Calculated properties

Task: estimate the LDA result for N2TeZr2 in #164.
Answer: mean density of states in a window of roughly ±0.4 eV centred on EF 0.134 states/eV per atom

Q: What does r²SCAN give for a neutral missing nickel atom (V(Ni)) (site 2 of 3) in Fe4Ni5Pd in #47 (40-atom cell)?
A: The mean density of states in a window of roughly ±0.4 eV centred on EF is 0.680 states/eV per atom, the electron spin polarization in an energy window around EF is -58.60 %, the M_tot per cell is 61.3 Bohr magnetons and the maximum local spin moment is 3.125 Bohr magnetons.